At the HSE06 hybrid DFT level, Ti_Zr–O_i in monoclinic zirconium oxide (space group P21/c) (charge +1, spin 1/2, about C1 symmetry, nucleus: Zr with 8 O at 2.10 to 2.37 Å, 2.2 Å from the atom with the most spin) shows a quadrupole coupling eQVzz/h of ⁹¹Zr of -39.2 MHz, a field-gradient asymmetry η of 0.69, a net spin on the atom (in its Voronoi cell) of -0.013 electrons, a net s spin on the atom (in its PAW sphere) of -0.002 electrons, a net p spin on the atom (in its PAW sphere) of -0.001 electrons and a net d spin on the atom (in its PAW sphere) of -0.009 electrons.